crystal & space group & system & method & mean atomic volume [A^3/atom] \\
\hline
ordered In$_{0.5}$Al$_{0.5}$N & #166 & - & DFT-LDA & 10 \\
PbSc$_2$B$_2$O$_7$ & #155 & under uniaxial strain of +1% in the [0001] direction & r²SCAN & 17 \\